## dissociation of an adsorbed C6 chain into CCCCC* and C* on the Ir(211) surface, chain-C6: a chain of bare carbon atoms
RPBE//rev-vdW-DF2 results
remark: a much lower path may exist
activation energy (E$_a$) relative to the adsorbed reactant state: 0.86 eV

## surface decomposition of SiClCH3* to SiCH3* + Cl* on the Si termination of NiSi2(111)
optB88-vdW//rev-vdW-DF2 results
remark: the same calculation in rev-vdW-DF2 missed its lab check
activation energy (E$_a$) relative to the adsorbed reactant state: 0.23 eV

## dissociation of adsorbed Al(CH$_3$)F into adsorbed Al(CH$_3$) and an adsorbed F atom on Al-terminated γ-TiAl(110)
rev-vdW-DF2 results
remark: this method missed its lab check
activation energy (E$_a$) relative to the adsorbed reactant state: 0.43 eV

## the reaction Al(acac)(CH3)2* → Al(CH3)2* + acac* on Al-terminated RuAl(100), acac: acetylacetonate
optB88-vdW//rev-vdW-DF2 results
remark: the same calculation in rev-vdW-DF2 missed its lab check; DFT didn't follow the whole path
activation energy (E$_a$) relative to the adsorbed reactant state: 2.15 eV
transition-state energy relative to the gas-phase reactant: -0.68 eV

## reaction Ru(PhEt)(chd)* → Ru(chd)* + PhEt* on Ru(0001) precovered with 1.3 PhEt per nm², 1.59 nm² cell, PhEt: ethylbenzene, chd: 1,3-cyclohexadiene
rev-vdW-DF2 results
remark: this method missed its lab check on clean surfaces' barriers; the saddle is mainly another motion than the bond's breaking
activation energy (E$_a$) relative to the adsorbed reactant state: 1.06 eV

## loss of one F atom from adsorbed SiF$_3$I to the surface, forming SiF$_2$I* and F*, on Si-terminated TaSi$_2$(10$\bar{1}$2)
optB88-vdW//rev-vdW-DF2 results
remark: the same calculation in rev-vdW-DF2 missed its lab check; a lower path, on which other bonds change too, may exist
activation energy (E$_a$) relative to the adsorbed reactant state: 0.78 eV
transition-state energy relative to the gas-phase reactant: 0.34 eV

## CCC* → C2* + C* on Si-terminated PtSi(011) (b < a < c setting)
r2SCAN+rVV10//rev-vdW-DF2 results
remark: the same calculation in rev-vdW-DF2 missed its lab check; the surface itself rearranges; the barrier may be too low, as DFT didn't follow the whole path
activation energy (E$_a$) relative to the adsorbed reactant state: 2.68 eV

## reaction cyclo[C(CF3)CHC(CF3)OSiHO]* → SiHOC(CF3)(CHC(CF3)(O))* on Rh(111)
rev-vdW-DF2 results
remark: this method missed its lab check
activation energy (E$_a$) relative to the adsorbed reactant state: 0.49 eV

## the reaction CH3O* → HCHO* + H* on Cu(111)
r2SCAN+rVV10//rev-vdW-DF2 results
remark: the same calculation in rev-vdW-DF2 missed its lab check
activation energy (E$_a$) relative to the adsorbed reactant state: 1.33 eV

## bond-breaking step that turns adsorbed SiI$_4$ into adsorbed SiI$_3$ plus iodine adatom on Co/Si-terminated CoSi(100)
rev-vdW-DF2 results
remark: this method missed its lab check; an adsorbate has partly split; further bonds break past the saddle
activation energy (E$_a$) relative to the adsorbed reactant state: 0.01 eV

## reaction H2* → 2 H* on Si-terminated hexagonal MoSi2(10-11)
r2SCAN+rVV10//rev-vdW-DF2 results
remark: the same calculation in rev-vdW-DF2 missed its lab check
activation energy (E$_a$) relative to the adsorbed reactant state: 0.63 eV
transition-state energy relative to the gas-phase reactant: 0.58 eV

## dissociation of adsorbed SiBr$_2$Cl$_2$ into SiBrCl$_2$* and Br* on Si-terminated C54 TiSi$_2$(111)
r2SCAN+rVV10//rev-vdW-DF2 results
remark: the same calculation in rev-vdW-DF2 missed its lab check
activation energy (E$_a$) relative to the adsorbed reactant state: 0.53 eV
transition-state energy relative to the gas-phase reactant: 0.08 eV

## reaction cyclo[CH(SiH)CHCHCHCH]* → cyclo[CH(Si)CHCHCHCH]* + H* on Si-terminated ZrSi2(021) (axes c < a < b)
optB88-vdW//rev-vdW-DF2 results
remark: the same calculation in rev-vdW-DF2 missed its lab check; the barrier may be too low, as DFT didn't follow the whole path
activation energy (E$_a$) relative to the adsorbed reactant state: 0.38 eV

## CH$_3$CH$_2$CH* → CH$_3$CH$_2$C* + H* on the N-terminated ε-TaN(10$\bar{1}$1) surface
rev-vdW-DF2 results
remark: this method missed its lab check
activation energy (E$_a$) relative to the adsorbed reactant state: 0.36 eV

## reaction tmeda* → CH3N(CH3)CH2CHN(CH3)CH3* + H* on Ni/Si-terminated NiSi(010) (axes b < a < c), tmeda: tetramethylethylenediamine
optB88-vdW//rev-vdW-DF2 results
remark: the same calculation in rev-vdW-DF2 missed its lab check
activation energy (E$_a$) relative to the adsorbed reactant state: 1.08 eV
transition-state energy relative to the gas-phase reactant: -0.49 eV

## CH$_3$NH(ads) → CH$_3$N(ads) + H(ads) on TiSi(210) (Si termination, b < c < a setting)
RPBE//rev-vdW-DF2 results
activation energy (E$_a$) relative to the adsorbed reactant state: 0.97 eV

## CHCHO(ads) → CHCO(ads) + H(ads) on the W(110) surface
rev-vdW-DF2 results
remark: this method missed its lab check
activation energy (E$_a$) relative to the adsorbed reactant state: 0.57 eV

## loss of one Cl atom from adsorbed Al(CH$_3$O)Cl to the surface, forming Al(CH$_3$O)* and Cl*, on Al-terminated Al$_3$Ta(110)
r2SCAN+rVV10//rev-vdW-DF2 results
remark: the same calculation in rev-vdW-DF2 missed its lab check; the top lies below the separated reactants or products
activation energy (E$_a$) relative to the adsorbed reactant state: 0.88 eV

## Al(N(CH$_3$)$_2$)2Cl* → Al(N(CH$_3$)$_2$)Cl* + N(CH$_3$)$_2$* on the Al/Ni-terminated NiAl(110) surface
r2SCAN+rVV10//rev-vdW-DF2 results
remark: the same calculation in rev-vdW-DF2 missed its lab check; close to its periodic image, so may depend on the cell's size
activation energy (E$_a$) relative to the adsorbed reactant state: 0.87 eV
transition-state energy relative to the gas-phase reactant: -2.00 eV

## elementary step MoNCl$_4$* → MoCl$_4$* + N* over Mo/N-terminated β-Mo$_2$N(001)
RPBE//rev-vdW-DF2 results
remark: the program warned about an electronic state; a much lower path may exist
activation energy (E$_a$) relative to the adsorbed reactant state: 1.94 eV

## the reaction COH* → OH* + C* on Al-terminated θ-CuAl2(001)
rev-vdW-DF2 results
remark: this method missed its lab check
activation energy (E$_a$) relative to the adsorbed reactant state: 0.38 eV

## elementary step MoOCl$_4$* → MoOCl$_3$* + Cl* on O-covered Mo(110) with 5.3 preadsorbed O atoms per nm², 1.12 nm² cell
optB88-vdW//rev-vdW-DF2 results
remark: the same calculation in rev-vdW-DF2 missed its lab check on clean surfaces' barriers; the layer rearranges into a higher form than its reference, and a lower one may exist; an adsorbed state may be short-lived; it may split as it lands
activation energy (E$_a$) relative to the adsorbed reactant state: 0.01 eV

## decomposition of surface-bound SiFI2 to SiI2* and F* on Ru/Si-terminated CsCl-type RuSi (110)
r2SCAN+rVV10//rev-vdW-DF2 results
remark: the same calculation in rev-vdW-DF2 missed its lab check
activation energy (E$_a$) relative to the adsorbed reactant state: 1.50 eV

## H abstraction from adsorbed AlH$_2$(N(CH$_3$)$_2$), giving AlH(N(CH$_3$)$_2$)* + H*, on Al/Co-terminated CoAl(110)
RPBE//rev-vdW-DF2 results
activation energy (E$_a$) relative to the adsorbed reactant state: 0.02 eV
transition-state energy relative to the gas-phase reactant: -2.85 eV